{"formula": "H3PO4-induced splitting of the Si–N bond in a water-solvated silicon nitride cluster (Si(OH)3-NHSi(OH)3)", "case": "3 further explicit waters, etchant at 1 mol/L, associative path", "xc": "r2SCAN-D4/SMD//B3LYP-D4", "remark": "this method missed its lab check", "relative Gibbs energy of intermediate 1 (adduct, 25 °C, separated reactants = 0) [kJ/mol]": 4.5, "relative free energy at 25 °C of the adduct formed as the second intermediate, with the sum of the isolated reactants set to zero [kJ/mol]": 6.1, "ΔG(TS3, Si–N cleavage + H transfer) vs. separated reactants at 25 °C [kJ/mol]": 14.4}
{"formula": "Si–Si bond-breaking reaction between NH3 and the silicon model molecule SiH3-SiH3 in H2O solution", "case": "3 further explicit waters, etchant at 1 mol/L, direct path with no adduct", "xc": "ωB97M-V/SMD//B3LYP-D4", "remark": "this method missed its lab check", "Gibbs energy of the first intermediate relative to the separated reactants, with the bond broken and a new group on the center, 25 °C [kJ/mol]": 128.9, "G_rel of intermediate 2 after bond scission and attachment of a new group to the center (25 °C, reference: separated reactants) [kJ/mol]": 108.9, "Gibbs free energy of TS3 (2 H transfers) relative to the separated reactants at 25 °C [kJ/mol]": 111.5}
{"formula": "cleavage of the Si–O bond by H3PO4 in water for the SiF3-OSi(OSiH3)3 cluster model of SiO2", "case": "3 further explicit waters, etchant at 1 mol/L, associative path", "xc": "LC-ωPBE-D3(BJ)/SMD//B3LYP-D4", "remark": "this method missed its lab check", "relative Gibbs energy of intermediate 1 (adduct, 25 °C, separated reactants = 0) [kJ/mol]": 1.5}
{"formula": "aqueous acid attack by H3O⁺ on cluster-modeled SiO2 (Si(OH)2F-OSi(OH)3) with hydrolytic Si-O bond rupture", "case": "4 further explicit waters, etchant at 1 mol/L, associative path", "xc": "ωB97M-V/SMD//B3LYP-D4", "remark": "this method missed its lab check; a structure keeps a stray imaginary mode; probably too high, as the hydronium must stay beside the bond", "relative Gibbs energy of intermediate 1 (adduct, 25 °C, separated reactants = 0) [kJ/mol]": 43.8}
{"formula": "solution-phase (aqueous) rupture of the Si–O bond of SiF3–OPO(OH)2, a cluster model of phosphosilicate glass, by HF plus H3O⁺", "case": "3 further explicit waters, etchant at 1 mol/L, its parts already together, associative path", "xc": "ωB97M-V/SMD//B3LYP-D4", "remark": "this method missed its lab check", "relative Gibbs energy of intermediate 1 (adduct, 25 °C, separated reactants = 0) [kJ/mol]": -32.1}
{"formula": "the aqueous cleavage of the Si-O bond of SiF3-OSiH3 (a cluster model of SiO2) by F⁻", "case": "2 further explicit waters, etchant at 1 mol/L, associative path", "xc": "LC-ωPBE-D3(BJ)/SMD//B3LYP-D4", "remark": "this method missed its lab check", "relative Gibbs energy of intermediate 1 (adduct, 25 °C, separated reactants = 0) [kJ/mol]": -39.9, "ΔG of TS2 vs. separated reactants (Si–O formation, 25 °C) [kJ/mol]": -19.9, "relative free energy at 25 °C of the adduct formed as the second intermediate, with the sum of the isolated reactants set to zero [kJ/mol]": -28.0, "Gibbs free energy of TS3 (2 H transfers) relative to the separated reactants at 25 °C [kJ/mol]": 3.9, "ΔG(separated reactants → adduct IM3) at 25 °C [kJ/mol]": -9.1, "ΔG(TS4) vs. separated reactants (Si–O cleavage, 25 °C) [kJ/mol]": -6.1}
{"formula": "oxidative attack of H2O2 on the Ge–Si bond of the Ge(SiH3)(OH)2–SiH3 cluster model of SiGe in water", "case": "6 further explicit waters, etchant at 1 mol/L, multistep oxidation", "xc": "LC-ωPBE-D3(BJ)/SMD//B3LYP-D4", "remark": "this method missed its lab check", "Gibbs free energy change from the isolated reactants to the first intermediate, in which the bond remains intact, at 25 °C [kJ/mol]": 85.0, "Gibbs energy of the second intermediate relative to the separated reactants, with the bond intact, 25 °C [kJ/mol]": 64.4, "Gibbs energy of the third intermediate relative to the separated reactants, with the bond broken and nothing in its place, 25 °C [kJ/mol]": 58.6, "Gibbs energy of the fourth transition state relative to the separated reactants (Ge-O forms, O-O breaks and 2 H transfers, 25 °C) [kJ/mol]": 105.7}
{"formula": "aqueous In-As scission with HF2⁻ as the etching species (In(OH)2(H2O)-AsH2 cluster for InAs)", "case": "3 further explicit waters, etchant at 1 mol/L, a path on which the metal first binds the new group", "xc": "LC-ωPBE-D3(BJ)/SMD//B3LYP-D4", "remark": "this method missed its lab check; includes the metal's uptake of water; the metal may hold too few waters", "ΔG of the first intermediate (bond unbroken, new non-aqua ligand on the metal) vs. separated reactants at 25 °C [kJ/mol]": -22.7, "TS3 free energy referenced to the free reactants (In-F bond making, 25 °C) [kJ/mol]": 35.6}